First-principles data

At the r²SCAN level, Ca3Pd12Bi (P4/mmm) shows a N(EF) of 0.58 per eV per atom. At the r²SCAN level, Y3SiN (Cmcm) shows a volume per atom of 20.9 A^3/atom. At the r²SCAN level, Ta2Nb2Tc (I4/mmm) shows a dNN(Ta–Tc) of 2.76 Å and a dNN(Nb–Nb) of 2.80 Å. According to HSE06, Dion–Jacobson RbSr2Nb3O10 has a calculated electronic band gap of 2.91 eV. At the r²SCAN level, Y2PdPt2 (P4/mbm) shows a Bader partial charge averaged over Y sites of 1.80 e, a Bader partial charge averaged over Pd sites of -0.67 e and a Bader partial charge averaged over Pt sites of -1.47 e. According to r2SCAN+rVV10, AuI7 (P-1) has a number of electrons in occupied 5d states per Au atom of 9.4, a normalized first moment of the occupied Au 5d projected density of states about the VBM of -4.41 eV, a number of electrons in occupied 5p states per I atom of 5.1 and a normalized first moment of the occupied I 5p projected density of states about the VBM of -2.07 eV. According to r²SCAN, ScZrNi (Pnma) has a volume per atom of 18.8 A^3/atom. At the r²SCAN level, Y4PdPt3 (Pmm2) shows a N(EF) of 0.67 per eV per atom. According to r²SCAN, Fe2Rh3Pt2 (Cmmm) has an absolute local spin moment on Fe including SOC of 3.27 Bohr magnetons and an absolute local spin moment on Pt including SOC of 0.23 Bohr magnetons. According to r²SCAN, La2Y2Ru (C2/m) has a N(EF) of 0.93 per eV per atom. At the r²SCAN level, U2Ni2Sn (P4/mbm) shows a net magnetic moment μ of 0.00 μB per atom. According to r²SCAN, BaCaAg2Au2 (P-3m1) has an average QTAIM atomic volume of Ba of 28.8 Å³, an average QTAIM atomic volume of Ca of 13.8 Å³, an average QTAIM atomic volume of Ag of 25.0 Å³ and an average QTAIM atomic volume of Au of 30.9 Å³.